DFT results

When YAgSn (P63mc) is calculated with PBEsol + SOC, the resistivity ρ_a at room temperature is 22 μΩ-cm and the ρ (I ∥ c) at room temperature is 60 μΩ-cm. We ran r²SCAN+U on KMnF4 (P21/c) and found that its one-dimensional rms displacement of K atoms at 0 K is 0.062 Å, its one-dimensional rms displacement of Mn atoms at 0 K is 0.042 Å and its one-dimensional rms displacement of F atoms at 0 K is 0.069 Å. We ran PBEsol + SOC on Ir2NbAl (P4/mmm) and found that its ħΩ_p is 6.4 eV, its Fermi-surface rms of the electron group velocity is 0.70 ×10⁶ m/s, its N_↑(E_F) + N_↓(E_F) is 0.45 per eV per atom, its dimensionless electron–phonon coupling (EPC) strength λ is 0.46, its electron–phonon transport coupling constant λ_tr is 0.44 and its phonon energy at 50% of the integrated transport EPC strength λ_tr is 16 meV. We ran r²SCAN + SOC on n-type conduction in β-NaHSO4 and found that its Seebeck coefficient (1e+18 cm⁻³ doping, 300 K) is -417 μV/K, its Seebeck coefficient (1e+19 cm⁻³ doping, 300 K) is -225 μV/K and its Seebeck coefficient (1e+20 cm⁻³ doping, 300 K) is -74 μV/K. We ran HSE06 + SOC on Bi2SeS2 (Immm) and found that its intrinsic conductivity normalised by the relaxation time τ at room temperature is 0.00077 ×10¹⁸ per Ω m s, its intrinsic conductivity normalised by the relaxation time τ at 600 K is 0.12 ×10¹⁸ per Ω m s and its intrinsic conductivity normalised by the relaxation time τ at 900 K is 0.87 ×10¹⁸ per Ω m s. When n-type conduction in HgBeTe2 (I-42d) is calculated with r²SCAN + SOC, the Seebeck coefficient (1e+18 cm⁻³ doping, 900 K) is -664 μV/K, the Seebeck coefficient (1e+19 cm⁻³ doping, 900 K) is -470 μV/K, the Seebeck coefficient (1e+20 cm⁻³ doping, 900 K) is -276 μV/K and the Seebeck coefficient (1e+21 cm⁻³ doping, 900 K) is -110 μV/K. We ran r²SCAN+rVV10 on 2H-MoS2 (T/K = 600) and found that its median phonon mean free path for heat conduction is 70 nm, its median v_g of heat-carrying phonons is 3.8 km/s and its median phonon lifetime (heat-carrying modes) is 14 ps. We ran r²SCAN+rVV10 on Y2MnTe4 (Fd-3m) (remark: without LO-TO splitting) and found that its highest Γ-point phonon frequency is 199 cm⁻¹. We ran r²SCAN + SOC on PdPtS2 (Pmmm) (remark: The undoped crystal's own electrons and holes change the coefficient by 10 μV/K or more up to 10¹⁹ per cm³ at 300 K, up to 10²⁰ at 600 K and up to 10²⁰ at 900 K, and the second set's often at heavier doping and lower temperature too. Those values hang on the gap, and on giving electrons and holes the same relaxation time. r2SCAN usually makes a gap too narrow. HSE06 gives these bands a gap of 0.96 eV) and found that its intrinsic electrical conductivity in the c direction divided by the relaxation time at room temperature is 0.066 ×10¹⁸ per Ω m s, its intrinsic electrical conductivity in the c direction divided by the relaxation time at 600 K is 1.4 ×10¹⁸ per Ω m s and its intrinsic electrical conductivity in the c direction divided by the relaxation time at 900 K is 5.5 ×10¹⁸ per Ω m s. We ran HSE on Eu 3d5/2 core electrons in Eu7Cl2F12 (P-6) and found that its binding energy with respect to the top of the valence band is 1120.89 eV. We ran r²SCAN + SOC on LuAsSe (Pnma) (remark: The undoped crystal's own electrons and holes change the coefficient by 10 μV/K or more up to 10¹⁹ per cm³ at 300 K, up to 10²⁰ at 600 K and up to 10²⁰ at 900 K, and the second set's often at heavier doping and lower temperature too. Those values, of which some even have their sign reversed, hang on the gap, and on giving electrons and holes the same relaxation time. r2SCAN usually makes a gap too narrow) and found that its intrinsic conductivity normalised by the relaxation time τ at room temperature is 3.0 ×10¹⁸ per Ω m s, its intrinsic conductivity normalised by the relaxation time τ at 600 K is 11 ×10¹⁸ per Ω m s and its intrinsic conductivity normalised by the relaxation time τ at 900 K is 23 ×10¹⁸ per Ω m s. When NdAg2Ge2 (I4/mmm) is calculated with r²SCAN, the 298 K rms displacement ⟨u_c²⟩^(1/2) of neodymium atoms is 0.094 Å, the rms vibrational amplitude of neodymium in a direction perpendicular to c at 298 K is 0.084 Å, the 298 K rms displacement ⟨u_c²⟩^(1/2) of silver atoms is 0.111 Å, the rms vibrational amplitude of silver in a direction perpendicular to c at 298 K is 0.100 Å, the 298 K rms displacement ⟨u_c²⟩^(1/2) of germanium atoms is 0.082 Å and the rms vibrational amplitude of germanium in a direction perpendicular to c at 298 K is 0.096 Å. When hole-type charge carriers in Ge4Se3S (Pmn21) is calculated with r²SCAN + SOC (remark: The undoped crystal's own electrons and holes change the coefficient by 10 μV/K or more up to 10¹⁸ per cm³ at 900 K, and the second set's often at heavier doping and lower temperature too. Those values hang on the gap, and on giving electrons and holes the same relaxation time. r2SCAN usually makes a gap too narrow. HSE06 gives these bands a gap of 1.11 eV), the Seebeck coefficient (1e+18 cm⁻³ doping, 300 K) is 540 μV/K, the Seebeck coefficient (1e+19 cm⁻³ doping, 300 K) is 344 μV/K, the Seebeck coefficient (1e+20 cm⁻³ doping, 300 K) is 160 μV/K and the Seebeck coefficient (1e+21 cm⁻³ doping, 300 K) is 57 μV/K. When CuAlGeTe4 (I-4) is calculated with r²SCAN+rVV10 and r²SCAN, the largest longitudinal piezoelectric stress constant is 0.16 C m⁻², the largest longitudinal piezoelectric modulus d is 3.2 pC/N, the maximum shear piezoelectric response d_shear is 8.1 pC/N, the hydrostatic piezoelectric strain coefficient (magnitude) is 0.0 pC/N, the longitudinal piezoelectric g constant maximised over direction is 25.6 mV m/N and the maximum thickness-mode electromechanical coupling coefficient k_t² is 0.3 %. We ran r²SCAN on palmierite-type Sr3V2O8 (remark: has imaginary modes) and found that its minimum phonon frequency (negative if imaginary) is -67 cm⁻¹, its maximum phonon frequency is 973 cm⁻¹ and its maximum ω_LO(Γ) is 973 cm⁻¹. We ran r²SCAN on ZnGa2Se2S2 (P1) and found that its largest linear electro-optic coefficient is 3.77 pm/V, its largest product of the cubed refractive index and the Pockels coefficient is 56.9 pm/V and its largest electro-optic n³r normalised to the permittivity along the field is 6.23 pm/V.